Computed values

(-111)-oriented monoclinic ZrO2 after surface hydroxylation (4.5 × 10¹⁴ OH/cm² in bridging sites), surface O atom (bonded to 2 Zr, and to Si of the adsorbate; 0.3 Å below the adsorbate-free surface's top heavy atom) beside the adsorbed product of the step O-H* + SiH2(NEt2)2 → O-SiH2(NEt2)* + HNEt2, coverage 0.75 per nm²; r2SCAN ΔSCF on r2SCAN+rVV10 geometries (remark: its lab check passed, but had no case like this; the product may have lower forms); O 1s binding energy (referenced to the vacuum level of the adsorbate-free surface, calibrated to one measured line): 535.62 eV; O 1s chemical shift referenced to the substrate's own O 1s line: 0.96 eV; initial-state part of BE(O 1s) − BE(substrate O 1s): 0.30 eV; relaxation contribution to the O 1s chemical shift with respect to the substrate peak: 0.66 eV